Calculated properties

FeTi3Hf2 in R-3m; DFT-PBEsol; density of states within about 0.2 eV of the Fermi level 1.028 states/eV per atom
Pt3OsY2Si4 in P-4m2, -2.4% biaxial strain in the (001) plane; r2SCAN-L; density of states within about 0.2 eV of the Fermi level 0.341 states/eV per atom
Sn2Zn2Sr3 in Immm, -1.5% biaxial strain in the (001) plane; BEEF-vdW; density of states within about 0.2 eV of the Fermi level 0.579 states/eV per atom; energy relative to the unstrained cell 3.384 meV/atom; mean in-plane stress, positive in tension -1.004 GPa
TiCr5Tl2 in P-4m2; revTPSS; density of states within about 0.2 eV of the Fermi level 0.760 states/eV per atom
ZnSbAs in P3m1; optPBE-vdW; density of states within about 0.2 eV of the Fermi level 0.394 states/eV per atom; mean Fermi velocity 8.592 10⁵ m/s
GaV2C in P63/mmc; DFT-PBEsol; density of states within about 0.2 eV of the Fermi level 0.564 states/eV per atom; shear modulus (Hill average) 134.8 GPa; Young's modulus (Hill average) 327.1 GPa; elastic constant C11 358.2 GPa; elastic constant C12 81.32 GPa; elastic constant C13 126.7 GPa
MnNb8 in I4/mmm; DFT-r2SCAN; density of states within about 0.2 eV of the Fermi level 1.138 states/eV per atom
GaSr4Si3 in Pmm2; DFT-r2SCAN; density of states within about 0.2 eV of the Fermi level 0.267 states/eV per atom
Ta5C3P2 in R-3m, +1.5% uniaxial strain along [0001]; DFT-HSE06; density of states within about 0.2 eV of the Fermi level 0.215 states/eV per atom
InNi2U in Fm-3m; DFT-HSE06 (remark: doubtful: the cells may be in different spin or electronic states, so their differences needn't come from the stated change); density of states within about 0.2 eV of the Fermi level 0.970 states/eV per atom; mean Fermi velocity 2.489 10⁵ m/s
ZnHg2Se3 in P-3m1; rVV10; density of states within about 0.2 eV of the Fermi level 0.478 states/eV per atom
Al3GaMn in Imma, spins ferromagnetic; DFT-PBEsol; density of states within about 0.2 eV of the Fermi level 0.430 states/eV per atom; spin polarisation near the Fermi level -2.52 %; largest spin moment on one atom 0.651 μB
Ga2CdCoSr in P4/mmm; optB88-vdW+SOC; density of states within about 0.2 eV of the Fermi level 0.726 states/eV per atom
Cr2Ti3C2N3 in I4mm, at 4 GPa; DFT-r2SCAN; density of states within about 0.2 eV of the Fermi level 0.247 states/eV per atom; spin polarisation near the Fermi level 15.63 %; largest spin moment on one atom 2.761 μB
Mo5Ti3 in P4/mmm; optB88-vdW; density of states within about 0.2 eV of the Fermi level 1.019 states/eV per atom
PtMn8 in I4/mmm; DFT (LDA); density of states within about 0.2 eV of the Fermi level 1.277 states/eV per atom
Ta2SiC in P63/mmc; LAK; density of states within about 0.2 eV of the Fermi level 0.308 states/eV per atom
Al2Co3Mo3 in R32; DFT (LDA); density of states within about 0.2 eV of the Fermi level 0.888 states/eV per atom
GaPt2Mg4Ge in P-6m2; LAK; density of states within about 0.2 eV of the Fermi level 0.143 states/eV per atom
CoNiSi in P4/nmm; vdW-DF-C09; density of states within about 0.2 eV of the Fermi level 1.030 states/eV per atom; largest spin moment on one atom 0.000 μB
Ga4NAs2Sb in R3m, on the lattice of In4NAs2Sb; DFT-r2SCAN; density of states within about 0.2 eV of the Fermi level 0.121 states/eV per atom
AuPdTi in I4mm, -2% uniaxial strain along [110]; SOGGA; density of states within about 0.2 eV of the Fermi level 0.499 states/eV per atom; mean Fermi velocity 3.733 10⁵ m/s; energy relative to the unstrained cell 5.743 meV/atom; uniaxial stress, positive in tension -5.754 GPa
La2Ni3MnGa4 in P-4m2; DFT-PBEsol; density of states within about 0.2 eV of the Fermi level 0.781 states/eV per atom; spin polarisation near the Fermi level 5.29 %; shear modulus (Hill average) 27.50 GPa; Young's modulus (Hill average) 75.61 GPa; elastic constant C11 143.3 GPa; elastic constant C12 64.99 GPa
Ag4CuAl3 in P2/m; SG4; density of states within about 0.2 eV of the Fermi level 0.254 states/eV per atom